DFT results

formula  system  theory  remark  result
amorphous SiO2 with 4.1 OH per 100 Å² of surface  reaction nPrCOOH → C4H7O2* + H* (by O-H scission, opening one of the surface's Si-O bonds; nPrCOOH = butanoic acid), lateral cell area 1.45 nm², under 10 Pa of gas  transition-state theory on HSE06-D3(BJ)//r²SCAN+rVV10  r2SCAN+rVV10 missed its lab check on sticking probabilities; one patch of a glass that a learned potential made; the product can fall back, so it assumes a further step that takes 1 s; the slab has a lower form; with estimated vibrations  log10 of the net rate per site in s⁻¹ at 150 °C, for this reaction in the absence of competing ones -6.9; log10 of the net rate per site in s⁻¹ at 250 °C, for this reaction in the absence of competing ones -7.7; log10 of the net rate per site in s⁻¹ at 350 °C, for this reaction in the absence of competing ones -8.8; log10 of the net rate per site in s⁻¹ at 450 °C, for this reaction in the absence of competing ones -9.6
a free-standing (111) film of 2 cation layers cut from polar orthorhombic (Pca21) HfO2  polar axis c, bare  r²SCAN+rVV10  not checked against measurements  average metal–oxygen bond distance for O bonded to 2 cations at the negatively poled surface 1.98 angstrom; mean net atomic charge from Bader analysis for oxygen bonded to 2 cations on the face at the negative end of the polarisation -1.25 e; average metal–oxygen bond distance for O bonded to 3 cations at the negatively poled surface 2.13 angstrom; mean net atomic charge from Bader analysis for oxygen bonded to 3 cations on the face at the negative end of the polarisation -1.33 e; average metal–oxygen bond distance for O bonded to 4 cations at the negatively poled surface 2.18 angstrom; mean net atomic charge from Bader analysis for oxygen bonded to 4 cations on the face at the negative end of the polarisation -1.31 e
Ru adatom formation via Ru(CH3C(CH2)C(CH2)CH2)* → Ru* + CH3C(CH2)C(CH2)CH2* on the Al-terminated (100) face of RuAl  -  rev-vdW-DF2  this method missed its lab check; DFT didn't follow the whole path  ETS − EIS, with the adsorbed reactant as initial state 1.47 eV
adsorbate-free Ru (0001) facet  N atom (in C4H12N2Ti; bonded to 2 C and Ti) of the adsorbed product of the step Ti(NMe2)3* → Ti(NMe2)2* + NMe2* (earlier: Ti(NMe2)4 dissociates at its bond to NMe2), 0.99 nm⁻² coverage  PBEsol ΔSCF on r²SCAN+rVV10 geometries  not checked against measurements; the product may have lower forms; the hole is probably overscreened in this small cell  N 1s core-level shift (CLS) from N bonded to 2 C and one Ti in an isolated TDMAT molecule, referred to the vacuum level by adding the adsorbate-free slab's work function 0.05 eV
elementary step CHCHO* + * → C2H2* + O* on Cu(111)  -  optB88-vdW//rev-vdW-DF2  the same calculation in rev-vdW-DF2 missed its lab check  ETS − EIS, with the adsorbed reactant as initial state 1.66 eV
reaction of SiH2I2 with CH3OH to form SiH2IOCH3 and HI in the gas phase  -  transition-state theory with Eckart tunneling on CCSD(T)//ωB97X-D3(BJ)  the same calculation in ωB97M-V missed its lab check on rates; a lower saddle may exist; its basis overbinds saddles with such heavy atoms, so the barrier is probably too low  log10(k∞/cm³ molecule⁻¹ s⁻¹) at 100 °C -21.8; log10(k∞/cm³ molecule⁻¹ s⁻¹) at 200 °C -20.2; log10(k∞/cm³ molecule⁻¹ s⁻¹) at 300 °C -19.2; log10(k∞/cm³ molecule⁻¹ s⁻¹) at 400 °C -18.5
(2×2)-O_fcc/Ir(111) at θ_O = 0.25  O atom (bonded to C and Mo) of intact adsorbed Mo(CO)6, 0.98 nm⁻² coverage  r²SCAN ΔSCF on r²SCAN+rVV10 geometries  not checked against measurements; partly dissociated, with a bond stretched by over 18%; at best metastable, as a reacted form is lower; a bond of the surface opens  shift in oxygen 1s binding energy, referred to the vacuum level by adding the adsorbate-free surface's work function, from that of oxygen bonded to carbon in molybdenum hexacarbonyl vapor -1.42 eV; initial-state part of the O 1s shift (relative to O bonded to C in gaseous hexacarbonylmolybdenum, after adding the adsorbate-free surface's work function) 0.79 eV; final-state (screening) part of the O 1s shift (relative to O bonded to C in gaseous hexacarbonylmolybdenum, after adding the adsorbate-free surface's work function) -2.21 eV
interstitial oxygen at the (113)[1-10] Σ11 symmetric tilt grain boundary of fluorite CoSi2  areal solute density 1/0.94 nm⁻²  RPBE  not checked against measurements  segregation energy at the most stable site, relative to an interstitial site in bulk CoSi2 (negative = favourable) -1.15 eV